DFT results

| compound | space group | functional | result |
|---|---|---|---|
| orthorhombic Ag14AuAs | Amm2, no. 38 | r²SCAN | intraband plasma frequency 4.67 eV; Fermi velocity v_F (rms) 6.90 ×10⁵ m/s; ρ·λ 17.2 ×10⁻¹⁶ Ω m²; lowest plasma frequency ω_p 4.57 eV; maximum plasma energy ħω_p 4.73 eV; ρ_0λ along the best axis 16.8 ×10⁻¹⁶ Ω m² |
| triclinic Ba2MgZn5 | P1, no. 1 | r²SCAN | intraband plasma frequency 3.28 eV; Fermi velocity v_F (rms) 4.65 ×10⁵ m/s; ρ·λ 22.8 ×10⁻¹⁶ Ω m²; lowest plasma frequency ω_p 2.59 eV; maximum plasma energy ħω_p 3.73 eV; ρ_0λ along the best axis 17.6 ×10⁻¹⁶ Ω m² |
| EuLu2Se3 | P-3m1 | r²SCAN | heat of formation -2.0 eV atom⁻¹ |
| La3Ga | Pm-3m | r²SCAN | K_0 41 GPa |
| tetragonal Li2CaSiSe4 | I-42m, no. 121 | r²SCAN | volume per atom 23 A^3/atom |
| rhombohedral Sc2Pt3Al | R-3m, no. 166 | r²SCAN | product of resistivity and electron mean free path along the least favourable axis 23.8 ×10⁻¹⁶ Ω m² |
| cubic Zn4InGa | F-43m, no. 216 | r²SCAN | imaginary part of the dielectric constant due to interband transitions at 3 eV 4.3; imaginary part of the dielectric constant due to interband transitions at 5 eV 0.97 |
| monoclinic K2Be2F7 | C2/m, no. 12 | r²SCAN | electron occupation of the 3p subshell per potassium atom 6.0; occupied K 3p band center relative to the Fermi level -9.86 eV; electron occupation of the 2p subshell per fluorine atom 5.6; occupied F 2p band center relative to the Fermi level -2.21 eV |
| Cr3PtN | P-4m2 | r²SCAN | distance between the nearest chromium and nitrogen atoms 1.97 Å; distance between the nearest chromium and platinum atoms 2.73 Å |
| orthorhombic RuRh5Pt6 | Immm, no. 71 | r²SCAN | DOS at the Fermi level 1.32 per eV per atom |
| LaCoHf2N4 | Cmcm | r²SCAN | DOS at the Fermi level 0.23 per eV per atom |
| triclinic Rh2IrZn9 | P-1, no. 2 | r²SCAN | distance between the nearest rhodium and zinc atoms 2.54 Å; smallest zinc–zinc separation d_min 2.57 Å; distance between the nearest iridium and zinc atoms 2.62 Å |
| tetragonal Hf2NbPd | P4/mmm, no. 123 | r²SCAN | hyperbolic bandwidth 0.00 eV; average interband dielectric loss factor ε″ over the 800–2500 nm band 44 |
| orthorhombic Y2Rh3Ga5 | Ibam, no. 72 | r²SCAN | product of resistivity and electron mean free path along the least favourable axis 35.6 ×10⁻¹⁶ Ω m² |
| monoclinic C12H16CaK2N12O16 | C2/m, no. 12 | r2SCAN+rVV10 | distance between the nearest oxygen and hydrogen atoms 0.98 Å; distance between the nearest nitrogen and hydrogen atoms 1.03 Å; distance between the nearest carbon and oxygen atoms 1.22 Å; distance between the nearest carbon and nitrogen atoms 1.35 Å; distance between the nearest calcium and oxygen atoms 2.36 Å; distance between the nearest potassium and oxygen atoms 2.81 Å |
| tetragonal SrCa2MgRh | P4/mmm, no. 123 | r²SCAN | imaginary part of the dielectric constant due to interband transitions at 3 eV 5.2; imaginary part of the dielectric constant due to interband transitions at 5 eV 2.5 |
| tetragonal Na2SrCeF8 | I-4m2, no. 119 | r²SCAN | spacing of the two lowest CBs 0.00 eV; hole effective mass m_p* 4.4 m_e; density of states effective mass of holes 4.3 m_e; 300 K effective density of valence-band states N_V 2.3e+20 cm⁻³; E(VB) − E(VB−1) 0.04 eV |
| monoclinic HfV2F8 | C2/m, no. 12 | r2SCAN+U | magnitude of the spin contribution to the vanadium magnetic moment in the presence of SOC 2.26 Bohr magnetons |
| monoclinic LiSrNpO5 | C2/c, no. 15 | r2SCAN shifted to the HSE06 gap | direct absorption edge (α = 1 μm⁻¹) 3.47 eV; calculated absorption onset energy minus bandgap 0.41 eV; direct absorption edge (α = 10 μm⁻¹) 4.11 eV; direct absorption coefficient at 589 nm 0.00 per μm; ideal solar cell efficiency η (thickness L = 0.5 μm, direct absorption) 1.5 % |
| Ta4Ru5Ga | P4/mmm | r²SCAN | product of resistivity and electron mean free path along the least favourable axis 56.8 ×10⁻¹⁶ Ω m²; current spin polarisation P 0.0 % |
| cubic Sc2MgGa | Fm-3m, no. 225 | r²SCAN | Fermi-level DOS projected onto Sc 3d orbitals (per eV per Sc atom) 1.09; Fermi-level DOS projected onto Ga 4s orbitals (per eV per Ga atom) 0.001; Fermi-level DOS projected onto Ga 4p orbitals (per eV per Ga atom) 0.042 |
| Y2O2Te | Fddd | r²SCAN | Pugh's ductility index (B/G) 2.48; v_l 5.33 km s⁻¹; v_t 2.73 km s⁻¹; Debye-averaged speed of sound 3.06 km s⁻¹; Θ_D 342 K; κ_L,min 0.85 W/m-K |
| triclinic CuNiP2O7 | P-1, no. 2 | r2SCAN+U | maximum integrated spin magnetization within an atomic sphere 1.74 Bohr magnetons |
| trigonal V10Si6P | P-31m, no. 162 | r²SCAN | distance between the nearest vanadium and phosphorus atoms 2.26 Å; smallest vanadium–vanadium separation d_min 2.43 Å; distance between the nearest vanadium and silicon atoms 2.49 Å |